DFT results

Task: estimate the r²SCAN+rVV10 result for tin substituting for gallium (Sn_Ga) in tetragonal GaCo2Zr5 (I4/mcm, No. 140) (on 1 of 4 sublattice sites).
Answer: density of states N(E) averaged over approximately EF ± 0.4 eV 1.014 states/eV per atom

Q: What does GGA-PBEsol give for a neutral oxygen interstitial (O_i) in monoclinic SnMnCa2Se4 (P2/m, No. 10) (32-atom simulation cell, with respect to the elemental phases)?
A: The defect formation energy is -1.22 eV.

Q: What does GGA-PBEsol give for neutral antisite strontium on the tellurium sublattice (Sr_Te) in monoclinic strontium tellurate (SrTeO4) (C2/c, No. 15) (24-atom simulation cell, with respect to the elemental phases) (remark: doubtful: two programs disagree under PBEsol)?
A: The defect formation energy is 3.30 eV.

Task: estimate the MACE-MPA-0 (machine-learned potential) result for YWN2 (Pnma).
Answer: average volume per atom 12.2 Å3/atom